First-principles data

compound; space group; system; theory; remark; highest-frequency Γ mode without LO–TO splitting [cm-1]
Ga3GdO6; R3, no. 146; -; PET-OMat-S (machine-learned potential); without LO-TO splitting; 632
HfPtCu2; P4/mmm; -; r²SCAN; without LO-TO splitting; 186
AlCuScLi; F-43m, no. 216; -; HSE12s; without LO-TO splitting; 419
I8BrCl3; P1; -0.75% biaxial strain in the (100) plane; r²SCAN+D3(BJ); without LO-TO splitting; 313
Al3P2As; Imm2, no. 44; -0.8% (001) biaxial strain; GGA-PBEsol; without LO-TO splitting; 436
SnCdS2; C2/m, no. 12; -2.4% (001) biaxial strain; GGA-PBEsol; without LO-TO splitting; 250
GaNi2Ag; P4/mmm, no. 123; keeping the PdNi2Ga lattice; HSE; "doubtful: it relaxed to a cell whose proportions differ from the given one's by over 8%; without LO-TO splitting"; 249
Cu2SrBaS2F2; P4mm, no. 99; -; r²SCAN+D4; without LO-TO splitting; 314
AsF3; Cmcm; -; PET-OMat-S+D3(BJ) (machine-learned potential); without LO-TO splitting; 624
Ag2CuSiTe4; I-42m; +1% uniaxial strain along [001]; r²SCAN; without LO-TO splitting; 320
MnTi3Mo2; R-3m, no. 166; -; SevenNet-l3i5 (machine-learned potential); without LO-TO splitting; 392
CrVTa10; C2/m, no. 12; -; r²SCAN; without LO-TO splitting; 226
MgLaPdAg; R3m; -; GGA-PBEsol; without LO-TO splitting; 266
Ga3In2Bi5; I-4m2; -; r²SCAN; without LO-TO splitting; 185
CoTiGe; P-62m, no. 189; +3.6% (0001) biaxial strain; PET-OMat-S (machine-learned potential); without LO-TO splitting; 285
FeLiI4; I-4, no. 82; -; r²SCAN; "not the ground state; without LO-TO splitting"; 271